Within r2SCAN on r2SCAN+rVV10 geometries, a Pca2_1 ZrO2 (101) slab in vacuum (8 cation layers) (polar axis c, with 4 H2O taken up on each face per 37 Å² cell) (remark: not checked against measurements) is found to have an energy of the crystal that it was cut from relative to the bulk monoclinic (P21/c) phase of 50.0 meV per cation.

Within r2SCAN+rVV10, a free-standing (112) film of 8 cation layers cut from tetragonal (P42/nmc) HfO2 (indexed on a 3.6 × 3.6 × 5.2 Å cell, 1×2 cell, bare) (remark: not checked against measurements) is found to have an energy of the crystal that it was cut from relative to the bulk monoclinic (P21/c) phase of 127.8 meV per cation.

a free-standing (111) film of 5 cation layers cut from polar orthorhombic (Pca21) Hf0.5Zr0.5O2 (polar axis c, Hf and Zr in alternate planes, with 4 H2O taken up on each face per 45 Å² cell) was studied in r2SCAN+rVV10 (remark: not checked against measurements), where its energy of the crystal that it was cut from relative to the bulk monoclinic (P21/c) phase equals 38.7 meV per cation.